Simulation summary

Formula, Symmetry, Method, Result
Y₂NbRh₅Zn₂, P4/mbm, r²SCAN, bare intraband plasma frequency ħω_p 3.22 eV; minimum unscreened plasma energy over polarizations 2.52 eV; lowest plasmon excitation energy 12.12 eV; quasi-static Q_LSPR (−ε1/ε2) at 633 nm 0.09; αs (opaque sample) 41 %; fraction of daylight transmitted by a 10-nm-thick film 25 %
Nb₅Ga₂Al, I4/mcm, r²SCAN, bare intraband plasma frequency ħω_p 3.34 eV; minimum unscreened plasma energy over polarizations 3.11 eV; lowest plasmon excitation energy 19.04 eV; αs (opaque sample) 45 %; fraction of daylight transmitted by a 10-nm-thick film 22 %; hyperbolic window width 0.00 eV